| crystal | case | method | remark | result |
|---|---|---|---|---|
| Cl on N's site in free-standing monolayer h-BN | - | HSE06 | such sites, shapes and spins missed their lab check | M_tot (spin only, q = +2) 0.0 μ_B; minimum Cl–B distance for defect charge +2 1.98 Å; net atomic charge of Cl from Bader analysis, charge state +2 -0.66 e; M_tot (spin only, q = +1) 1 μ_B; minimum Cl–B distance for defect charge +1 1.96 Å; net atomic charge of Cl from Bader analysis, charge state +1 -0.70 e |
| amorphous mixed oxide of indium, gallium and zinc in the atomic proportions 10:1:1 | O atom (of a hydroxyl; neighbours In at 2.15 Å (which has 6 O), In at 2.27 Å (5 O), In at 2.48 Å (6 O); H at 0.969 Å; 0.97 Å from the defect) at interstitial H (charge -1; as a hydroxyl; nearest metals In at 2.6 Å, Ga at 2.7 Å, In at 2.7 Å, In at 2.7 Å and In at 2.8 Å) | r²SCAN | such values missed their lab check; a learned potential made the glass; it may ionize in a larger cell; metals trap two of the electrons, and in HSE06 such forms are almost never as stable as charge +1 | ¹⁷O QCC (C_Q) -5.98 MHz; η_Q 0.60 |
| gas-phase reaction TaF4(OH) → TaF3(OH) + F | - | PBE0-D3(BJ) | - | interatomic distance from tantalum to the fluorine atom of the leaving ligand in the reactant 1.885 Å; sum of Wiberg-Mayer bond orders to the leaving ligand 0.77; relaxed force constant (1/compliance constant) of the scissile bond 420 N/m; total Bader charge of the departing ligand in the reactant complex -0.69 e; electronic dissociation energy to frozen fragments 691 kJ mol⁻¹ |
| bare, unpassivated (100) TiN | C atom (bonded to 3 H and C) of intact adsorbed Pt(MeCp)Me3, coverage = 0.86/nm2 | PBEsol ΔSCF on r2SCAN+rVV10 geometries | its lab check passed, but had no case like this; partly dissociated, with a bond stretched by over 18% | C 1s core-level binding energy relative to E_F (calibrated against one experimental peak) 285.62 eV |
| amorphous mixed oxide of indium, gallium and zinc in the atomic proportions 3:2:1 | O atom (bonded to 2 Ga and 1 Zn; 3.10 Å from the defect) at an O vacancy (charge +2; the missing O was bonded to 3 In and 1 Ga; nearest metals Ga at 2.1 Å, In at 2.3 Å, In at 2.4 Å, In at 2.8 Å and Zn at 2.9 Å) | HSE06 on r2SCAN geometries | such values missed their lab check; a learned potential made the glass; includes a lasting rearrangement of the glass | ¹⁷O QCC (C_Q) -3.81 MHz |
| a-SiO2 with an OH site density of 4.1 sites/nm² | reaction [C2H3O2]* + Mo(NtBu)2(NMe2)2 → NMe2* + [C2H3O2]Mo(NtBu)2(NMe2) (Mo(NtBu)2(NMe2)2 = bis(tert-butylimido)bis(dimethylamido)molybdenum) at a full inhibitor layer of acetic acid (bound by AcOH + OH* → C2H3O2* + H2O; 3.4 per nm²), 1.45 nm² supercell, gas pressure 10 Pa | transition-state theory on rev-vdW-DF2//r2SCAN+rVV10 | not checked against measurements; from a constrained structure, not a true saddle; one patch of a glass that a learned potential made; the slab has a lower form; with estimated vibrations | log10(net TOF / s⁻¹) at 150 °C, without competing reactions -12.2; log10(net TOF / s⁻¹) at 250 °C, without competing reactions -10.7; log10(net TOF / s⁻¹) at 350 °C, without competing reactions -9.7 |
| amorphous mixed oxide of indium, gallium and zinc in the atomic proportions 2:3:1 | O atom (bonded to 3 In and 1 Ga at 1.94 to 2.33 Å), defect-free quenched configuration #2 | HSE06 on r2SCAN geometries | such values missed their lab check; a learned potential made the glass; the sign means little, as η is near 1 | ¹⁷O QCC (C_Q) -2.24 MHz |
| amorphous In-Ga-Zn oxide (In:Ga:Zn = 5:1:6) | O atom (bonded to 1 In and 3 Zn; 3.81 Å from the defect) at interstitial H (charge -1; as a hydroxyl; nearest metals Zn at 2.3 Å, Zn at 2.3 Å, Zn at 2.5 Å, In at 2.6 Å and Ga at 2.7 Å) | LAK on r2SCAN geometries | such values missed their lab check; a learned potential made the glass; it may ionize in a larger cell; metals trap two of the electrons, and in HSE06 such forms are almost never as stable as charge +1; includes a lasting rearrangement of the glass | ¹⁷O QCC (C_Q) 1.40 MHz |
| NH3 on Si(111) whose top Si atoms each carry one F | adsorbed as the whole molecule, 0.87 per square nanometre | r2SCAN+rVV10 | not checked against measurements; an idealized termination | adsorption energy, defined as E(adsorbate/surface) − E(surface) − E(free adsorbate) -0.42 eV |
| clean amorphous InGaZnO4 surface | etch step CHF3(g) → CHF2 (on 1 O) + F (on 1 Ga) (CHF3 breaking its C-F bond), 1.16 nm² surface cell | transition-state theory on rev-vdW-DF2//r2SCAN+rVV10 | not checked against measurements; a lower path may exist; one patch of a glass that a learned potential made | log10 of the rate per empty site in s⁻¹ for gas-phase reactant at 1 Torr crossing the barrier at 25 °C -20.1; log10 of the rate per empty site in s⁻¹ for gas-phase reactant at 1 Torr crossing the barrier at 250 °C -10.4; log10 of the rate per empty site in s⁻¹ for gas-phase reactant at 1 Torr crossing the barrier at 600 °C -5.0; log10 of the rate coefficient in s⁻¹ for crossing the activation barrier from the adsorbed state, 25 °C -17.7; log10 of the rate coefficient in s⁻¹ for crossing the activation barrier from the adsorbed state, 250 °C -4.6; log10 of the rate coefficient in s⁻¹ for crossing the activation barrier from the adsorbed state, 600 °C 2.5 |
| organosilicate glass (SiCOH) with one methyl group to each Si (modelled as Si22C22O33H66) | one H2 molecule | r2SCAN on r2SCAN+rVV10 geometries | not checked against measurements; the glass is a bond-switching model | solution energy at the most stable site (relative to the free gas, negative if bound, median of 5 cells) -0.03 eV |
| HfF4(100) with one added HfF4 unit | reaction Hf* + F* + Zn(C2H5)2(g) → Hf(C2H5)* + ZnF(C2H5)(g) at the added Hf atom (originally bonded to 6 F), 1.52 nm² cell | HSE06-D3(BJ)//r2SCAN+rVV10 | not checked against measurements | ΔE_rxn for the ligand-uptake step 1.01 eV |